First-principles data

In2STe2 in Imm2
functional: PET-OMAD-S (machine-learned potential)
cell volume per atom: 32 Å^3/atom

RbCu4S3 in P4/mmm
functional: DFT-PBEsol
cell volume per atom: 17 Å^3/atom

BeCd4Se3Te2 in Imm2, at 1 GPa
functional: PET-OMat-S (machine-learned potential)
cell volume per atom: 29 Å^3/atom

Pd3Pt5Ag in Imm2
functional: EAM (force field)
cell volume per atom: 15 Å^3/atom

ZnWN2 in P6_3mc
functional: rev-vdW-DF2
cell volume per atom: 11 Å^3/atom

SnPbTi2O6 in P4mm
functional: DFT-PBEsol
cell volume per atom: 13 Å^3/atom

Li2BaBiP in I4mm
functional: SOGGA
cell volume per atom: 23 Å^3/atom

Cu2ZnSnS3Se in P1, under uniaxial strain of -1% in the [010] direction
functional: PET-OMAD-S+D3(BJ) (machine-learned potential)
cell volume per atom: 19 Å^3/atom